DFT results

zinc-blende ZnSe, interstitial hydrogen next to zinc-site indium (H_i–In_Zn), in the q = 0 charge state; r2SCAN (remark: such values missed their lab check, which had only other elements); initial-state Se 3d core-level binding-energy shift relative to the perfect crystal, averaged over 3 atoms 5.3 Å from the defect center: -0.06 eV